Computed values

Q: What does rev-vdW-DF2 give for a (001)-oriented film of Hf1 O4 Sn1 (approximately 10 Å thick, indexed in the unit cell of the ordered structure)?
A: The EA is 4.69 eV.

Q: What does r2SCAN+rVV10 give for a mercury dopant on a thallium site (next to 2 At and 4 Br) in orthorhombic At1 Br3 Tl4 (Cmmm) (1 of 16 replaced)?
A: The net magnetic moment of the simulation cell (spin only) is 1 μB and the maximum local spin moment is 0.385 μB.

Q: What does optPBE-vdW give for a silver dopant on a gold site (site 3 of 4) in trigonal Au4 Ga3 Sb3 (P3m1) (1 of 12 replaced)?
A: The electronic density of states near the Fermi level (within about 0.4 eV) is 0.374 states/eV per atom.

Q: What does DFT-PBEsol give for Nb substituting for Pt in Sn3PtS7Te (R3m) (1 in 4) (remark: doubtful)?
A: The net magnetic moment of the simulation cell (spin only) is 0.500 μB and the maximum local spin moment is 0.186 μB.